DFT results

trigonal Y$_{3}$AlN$_{4}$ (space group #156) by GGA-PBEsol -> E$_{f}$ -1.43 eV per atom
trigonal BiNbC$_{2}$ (space group #156) by DFT-LDA (remark: doubtful: it includes the strain energy of another functional's geometry) -> E$_{f}$ 0.81 eV per atom
monoclinic Al$_{2}$RuFeO$_{6}$ (space group #12) by GGA-PBEsol (remark: doubtful) -> E$_{f}$ -1.18 eV per atom
trigonal Zn$_{2}$SSe (space group #156) by MS2 (remark: doubtful: it includes the strain energy of another functional's geometry) -> E$_{f}$ -0.71 eV per atom
Sr2CaGa3Ge3H3 (space group R3) by GGA-PBEsol -> E$_{f}$ -0.52 eV per atom
Y₄Pd₄AlBi (space group P4/m) by revTPSS (remark: doubtful: it includes the strain energy of another functional's geometry) -> E$_{f}$ -0.83 eV per atom
IrNiSi2 (space group Pmn21) by WC (remark: doubtful: it includes the strain energy of another functional's geometry) -> E$_{f}$ -0.66 eV per atom
triclinic TlKAs$_{2}$F$_{12}$ (space group #2) by GGA-PBEsol -> E$_{f}$ -2.31 eV per atom